DFT results

Formula; Space group; Case; Theory; Quadrupole splitting (Ir) [mm/s]; Field gradient Vzz (Ir) [×10²¹ V/m²]; Field gradient's asymmetry (Ir)
HfIr2LaTi; I-4m2; Mössbauer hyperfine parameters of 193Ir; DFT-r2SCAN; -3.42; -22.1; 0.12